First-principles data

isotropic Eliashberg theory in PBEsol gives ScAg₂Al (Fm3̄m, no. 225) a superconducting critical temperature Tc from the isotropic Eliashberg equations of 0.0 K. DFT (r2SCAN) gives BaCaRh₂H₆ (P4mm, no. 99) a ρ(300 K) of 3.4 μΩ cm.